ordered CsK0.5Rb0.5Se0.75S0.25 (#42)
functional: HSE
avg. distance from Se to its 8 NNs: 3.539 angstrom